DFT results

Formula	Symmetry	System	Method	Result
Cu3PS4	Pmn21	+1.6% biaxial strain in the (001) plane	PET-MAD-S 1.6 (machine-learned potential)	strain energy 4.254 meV per atom; mean in-plane stress σ∥ (positive = tensile) 2.476 GPa
monoclinic YSc2In2N5	Cm, No. 8	biaxially strained by +1.5% in the (001) plane	MACE-MPA-0 (machine-learned potential)	strain energy 5.695 meV per atom; mean in-plane stress σ∥ (positive = tensile) 4.617 GPa
tetragonal Sr2CaGaN3	P4/mmm, No. 123	under +5.4% shear between [110] and [001]	r2SCAN	strain energy 5.480 meV per atom; shear stress 1.775 GPa
Mg2Cd3Se3Te2	R3m	-1.2% uniaxial strain along [0001]	PBEsol	strain energy 0.703 meV per atom; uniaxial stress (+ tensile, − compressive) -0.626 GPa
cubic NbPtCu4	F-43m, No. 216	(110) plane strained biaxially by +1.6%, remaining dimensions unchanged	MACE-MPA-0 (machine-learned potential)	strain energy 8.639 meV per atom; mean in-plane stress σ∥ (positive = tensile) 6.264 GPa
MgAg2SnS4	P-42m	-1% biaxial strain in the (001) plane	r2SCAN+D3(BJ)-ATM	strain energy 0.767 meV per atom; mean in-plane stress σ∥ (positive = tensile) -0.516 GPa
ZrSe3	P21/m	+3% biaxial strain in the (001) plane	SCAN+rVV10	strain energy 14.98 meV per atom; mean in-plane stress σ∥ (positive = tensile) 3.272 GPa
ScAl3N4	P3m1	-2% biaxial strain in the (0001) plane	SevenNet-l3i5 (machine-learned potential)	strain energy 10.32 meV per atom; mean in-plane stress σ∥ (positive = tensile) -7.328 GPa
monoclinic Cu2CdGeSe3Te	Cm, No. 8	uniaxial [010] strain of -1%	r2SCAN	strain energy 0.512 meV per atom; uniaxial stress (+ tensile, − compressive) -0.672 GPa
cubic Pd	Fm-3m, No. 225	uniaxial [111] strain of +1.6%	MACE-MPA-0 (machine-learned potential)	strain energy 2.276 meV per atom; uniaxial stress (+ tensile, − compressive) 2.916 GPa
triclinic ZnPbSn2P3Sb	P1, No. 1	biaxially strained by -0.5% in the (100) plane	GAM	strain energy 0.253 meV per atom; mean in-plane stress σ∥ (positive = tensile) -0.251 GPa
2H-CrS2	P63/mmc, No. 194	under +5.4% shear between [11-20] and [0001]	rVV10	strain energy 0.915 meV per atom; shear stress 0.251 GPa
cubic MgO	Fm-3m, No. 225	uniaxial [110] strain of +1.6%	r2SCAN	strain energy 2.356 meV per atom; uniaxial stress (+ tensile, − compressive) 5.010 GPa
rhombohedral Mg2Cd3S3Se2	R3m, No. 160	biaxially strained by -1.5% in the (0001) plane	optB88-vdW	strain energy 3.337 meV per atom; mean in-plane stress σ∥ (positive = tensile) -1.351 GPa
α-Mg2C3	-	biaxially strained by -2.4% in the (001) plane	BEEF-vdW	strain energy 9.318 meV per atom; mean in-plane stress σ∥ (positive = tensile) -4.737 GPa
orthorhombic AlB2N3	Cmc21, No. 36	biaxially strained by +2% in the (001) plane	PET-OMat-S (machine-learned potential)	strain energy 12.41 meV per atom; mean in-plane stress σ∥ (positive = tensile) 13.13 GPa
CdHg5S2Se4	P1	-1% biaxial strain in the (001) plane	Stillinger-Weber (force field)	strain energy 1.569 meV per atom; mean in-plane stress σ∥ (positive = tensile) -0.936 GPa
monoclinic BaTaNbO6	Cm, No. 8	under uniaxial strain of +1.5% in the [001] direction, other dimensions fixed	r2SCAN+SOC	strain energy 1.465 meV per atom; uniaxial stress (+ tensile, − compressive) 1.940 GPa
trigonal NaLiCdO2	P3m1, No. 156	biaxially strained by +3% in the (11-20) plane	AM05	strain energy 8.225 meV per atom; mean in-plane stress σ∥ (positive = tensile) 3.285 GPa
hcp Ru	P63/mmc, No. 194	uniaxial [11-20] strain of -3%	PET-OMAD-S (machine-learned potential)	strain energy 20.34 meV per atom; uniaxial stress (+ tensile, − compressive) -16.82 GPa
tetragonal SrCuAsF	P4/nmm, No. 129	under +2.25% shear between [100] and [001]	SevenNet-0 (machine-learned potential)	strain energy 0.708 meV per atom; shear stress 0.541 GPa
B3 BeTe	-	uniaxial [001] strain of +0.75%	MACE-MPA-0 (machine-learned potential)	strain energy 0.264 meV per atom; uniaxial stress (+ tensile, − compressive) 0.492 GPa
trigonal In4P2AsSb	P3m1, No. 156	biaxially strained by -2% in the (0001) plane	PET-OMAD-S (machine-learned potential)	strain energy 7.472 meV per atom; mean in-plane stress σ∥ (positive = tensile) -2.191 GPa
rhombohedral Cd8S6SeTe	R3m, No. 160	uniaxial [0001] strain of +1%	r2SCAN	strain energy 0.543 meV per atom; uniaxial stress (+ tensile, − compressive) 0.656 GPa